Computed values

amorphous indium gallium zinc oxide with an atomic ratio of In:Ga:Zn = 2:3:1, O atom (bonded to 2 In, 1 Ga and 1 Zn; 3.07 Å from the defect) at interstitial H (charge -1; as H on metal; nearest metals In at 1.8 Å, Zn at 1.9 Å, Ga at 2.3 Å, In at 2.6 Å and In at 3.5 Å) by HSE06 on r2SCAN geometries (remark: such values missed their lab check; a learned potential made the glass; usually not the lowest form at this charge; includes a lasting rearrangement of the glass) → ¹⁷O quadrupole coupling C_Q (eQV_zz/h) 3.13 MHz
amorphous In-Ga-Zn oxide (In:Ga:Zn = 1:4:1), O atom (bonded to 1 In and 2 Ga; to 1 In, 2 Ga and 1 Zn without the defect; 3.44 Å from the defect) at interstitial H (charge +1; as a hydroxyl; nearest metals Ga at 2.2 Å, Zn at 2.4 Å, Ga at 2.7 Å, In at 2.8 Å and In at 2.9 Å) by LAK on r2SCAN geometries (remark: such values missed their lab check; a learned potential made the glass) → ¹⁷O quadrupole coupling C_Q (eQV_zz/h) 5.04 MHz
amorphous In-Ga mixed oxide with a molar In-to-Ga ratio of 2:1, O atom (bonded to 3 In and 1 Ga; 3.92 Å from the defect) at interstitial H (charge -1; as a hydroxyl; nearest metals Ga at 2.5 Å, In at 2.6 Å, In at 2.7 Å, Ga at 2.8 Å and In at 3.5 Å) by r2SCAN (remark: such values missed their lab check; a learned potential made the glass; it may ionize in a larger cell; metals trap two of the electrons, and in HSE06 such forms are almost never as stable as charge +1) → ¹⁷O quadrupole coupling C_Q (eQV_zz/h) -2.23 MHz, ηQ 0.82
amorphous In-Zn mixed oxide with a molar In-to-Zn ratio of 5:1, O atom (bonded to 3 In at 2.13 to 2.17 Å), defect-free quenched configuration #6 by HSE06 on r2SCAN geometries (remark: such values missed their lab check; a learned potential made the glass) → ¹⁷O quadrupole coupling C_Q (eQV_zz/h) 3.24 MHz
amorphous Ga-Zn mixed oxide with a molar Ga-to-Zn ratio of 1:2, O atom (bonded to 1 Ga and 3 Zn at 1.83 to 2.47 Å), defect-free quenched configuration #4 by HSE06 on r2SCAN geometries (remark: such values missed their lab check; a learned potential made the glass) → ¹⁷O quadrupole coupling C_Q (eQV_zz/h) 4.61 MHz
amorphous In-Ga mixed oxide with a molar In-to-Ga ratio of 1:2, O atom (neighbours Ga at 1.84 Å (which has 4 O), In at 2.02 Å (4 O), In at 2.25 Å (4 O); 3.62 Å from the defect) at an O vacancy holding one H (charge -1; as H on metal; the missing O was bonded to 1 In and 2 Ga; nearest metals Ga at 1.6 Å, In at 1.7 Å, Ga at 2.1 Å, Ga at 3.2 Å and Ga at 3.8 Å) by HSE06 on r2SCAN geometries (remark: such values missed their lab check; a learned potential made the glass; metals trap two of the electrons, and in HSE06 such forms are almost never as stable as charge +1) → ¹⁷O quadrupole coupling C_Q (eQV_zz/h) 6.33 MHz, ηQ 0.56
amorphous In-Zn mixed oxide with a molar In-to-Zn ratio of 1:2, O atom (bonded to 1 In and 3 Zn at 2.01 to 2.17 Å), defect-free quenched configuration #6 by r2SCAN (remark: such values missed their lab check; a learned potential made the glass) → ¹⁷O quadrupole coupling C_Q (eQV_zz/h) -1.05 MHz, ηQ 0.49
amorphous indium gallium zinc oxide with an atomic ratio of In:Ga:Zn = 1:3:6, O atom (bonded to 2 In and 2 Zn; 3.23 Å from the defect) at an O vacancy holding two H (charge +2; as one H on metal and a hydroxyl; the missing O was bonded to 3 In and 1 Zn; nearest metals In at 2.2 Å, In at 2.4 Å, Zn at 2.5 Å, In at 3.1 Å and In at 3.2 Å) by LAK on r2SCAN geometries (remark: such values missed their lab check; a learned potential made the glass) → ¹⁷O quadrupole coupling C_Q (eQV_zz/h) -2.37 MHz
amorphous-phase InGaZnO4, O atom (bonded to 2 In, 1 Ga and 1 Zn; 3.23 Å from the defect) at interstitial H (charge +1; as a hydroxyl; nearest metals Ga at 2.6 Å, In at 2.7 Å, In at 2.7 Å, Ga at 3.0 Å and Zn at 3.4 Å) by r2SCAN (remark: such values missed their lab check; a learned potential made the glass; includes a lasting rearrangement of the glass) → ¹⁷O quadrupole coupling C_Q (eQV_zz/h) -2.72 MHz, ηQ 0.80
amorphous indium gallium zinc oxide with an atomic ratio of In:Ga:Zn = 5:1:6, O atom (bonded to 2 In and 2 Zn; 3.24 Å from the defect) at an O vacancy (charge +2; the missing O was bonded to 3 In; nearest metals In at 2.1 Å, In at 2.3 Å, In at 2.4 Å, In at 3.0 Å and In at 3.2 Å) by LAK on r2SCAN geometries (remark: such values missed their lab check; a learned potential made the glass) → ¹⁷O quadrupole coupling C_Q (eQV_zz/h) -1.95 MHz
amorphous indium gallium zinc oxide with an atomic ratio of In:Ga:Zn = 1:1:2, O atom (bonded to 2 In and 2 Zn; 2.94 Å from the defect) at interstitial H (charge -1; as H on metal; nearest metals Ga at 1.7 Å, In at 1.9 Å, Zn at 2.8 Å, Zn at 2.9 Å and Zn at 3.2 Å) by r2SCAN (remark: such values missed their lab check; a learned potential made the glass; usually not the lowest form at this charge) → ¹⁷O quadrupole coupling C_Q (eQV_zz/h) -2.44 MHz, ηQ 0.51
amorphous In-Zn oxide (In:Zn = 2:1), O atom (bonded to 2 In and 2 Zn; 3.66 Å from the defect) at interstitial H (charge +1; as a hydroxyl; nearest metals Zn at 2.4 Å, In at 2.5 Å, Zn at 2.5 Å, In at 2.9 Å and Zn at 3.1 Å) by HSE06 on r2SCAN geometries (remark: such values missed their lab check; a learned potential made the glass) → ¹⁷O quadrupole coupling C_Q (eQV_zz/h) 2.65 MHz